the reaction HCOOH* → CHOH* + O* on Rh(211) precovered with 1.7 (EtCp) per nm², 1.78 nm² cell by optB88-vdW//rev-vdW-DF2 (remark: the same calculation in rev-vdW-DF2 missed its lab check on clean surfaces' barriers) => Ea from the adsorbed reactant 0.84 eV, reverse Ea relative to isolated adsorbed products 1.17 eV
alpha-alumina (R3̄c), P dopant on an O site (PO) by r2SCAN meta-GGA => Q_Bader(P), q = +3 0.75 e
the gas-phase ligand exchange HfF4 + In(CH3)3 → Hf(CH3)F3 + In(CH3)2F by r2SCAN-D4//ωB97X-D3(BJ) (remark: not checked against measurements) => molar reaction enthalpy ΔrH at T = 298 K 89.5 kJ/mol
niobium carbide (NbC) (Fm3̄m), shear plane (110), shear direction [11̄0], remaining stresses zero by r2SCAN meta-GGA (remark: past the first instability in r2SCAN) => smallest niobium–carbon separation at maximum stress between atoms that were neighbours at zero strain 2.11 Å, max. Nb-C interatomic distance at max. stress (zero-strain neighbor list) 2.56 Å
a 6-atom Mg cluster on bare InP(110), lowest form found, unreacted with the surface by r2SCAN+rVV10 (remark: this method missed its lab check; a larger cell may hold a lower, longer shape; the flat form isn't level) => formation energy per atom relative to the bulk metal 0.01 eV, mean adsorption energy per atom relative to free atoms (positive = exothermic) 1.81 eV, reaction energy for dissociation into adsorbed fragments of 3 and 3 atoms 0.01 eV
Ir(111) + 1/4 ML O (fcc hollows, 2×2), band of the wag of CH2 bonded to C and Ir (one mode per cell) at the reacting site after the step Pt(MeCp)Me3 → C9H15Pt* + H* (Pt(MeCp)Me3 dissociates at a C-H bond of the ring's methyl), 1.0 nm² surface cell by r2SCAN+rVV10 (remark: the product may have lower forms) => relative weight of the specified vibration in the band 78 %
bare rutile SnO₂(110), ordered monolayer of the phosphonic acid C10H6F17O3P (R-PO(OH)2 → RPO3H* + H*, R = 1H,1H,2H,2H-perfluorodecyl, H* on a surface anion), 2.33 molecules per square nanometre, with 1 in the computational cell by optB88-vdW on rev-vdW-DF2 geometries (remark: not checked against measurements; sensitive to the slab's thickness; protons moved, so the layer isn't quite the equation's product) => average reaction energy per adsorbate (uncoated surface and gas as reference, negative = favourable) -4.94 eV
free sheet of graphene, one impact of a neutral 15 eV Ar atom, incident along the normal, aimed at a point 0.1 Å from the highest C atom, on a line that passes 0.10 Å from C at the top and 1.36 Å from C at the top, slab at 0 K by r2SCAN molecular dynamics (remark: one trajectory, not a mean) => largest depth attained by Ar along the inward normal from the uppermost host atom (negative above it) -1.21 Å, r_min(projectile–C) over the trajectory 1.79 Å, peak recoil kinetic energy of any single C atom in the slab 2.51 eV